DFT results

| Crystal | System | Method | Remark | Arrhenius activation energy of molecular desorption at 250 °C [eV] | log₁₀ of the Arrhenius prefactor for desorption of the intact molecule, in s⁻¹, at 250 °C | log10 of the rate coefficient for molecular desorption in s⁻¹ at 150 °C | log10 of the rate coefficient for molecular desorption in s⁻¹ at 250 °C | log10 of the rate coefficient for molecular desorption in s⁻¹ at 350 °C | log10 of the rate coefficient for molecular desorption in s⁻¹ at 450 °C |
|---|---|---|---|---|---|---|---|---|---|
| amorphous SiO2 with 4.1 OH per nm², carrying the product of O-H* + Ru(EtCp)(dmpd) → O-Ru(EtCp)* + Hdmpd | H2 adsorbed, A = 1.45 nm² per cell | transition-state theory on r2SCAN+rVV10 | not checked against measurements; one patch of a glass that a learned potential made; the precursor's own reaction is doubtful; the slab has a lower form | 0.33 | 15.3 | 11.4 | 12.1 | 12.6 | 13.0 |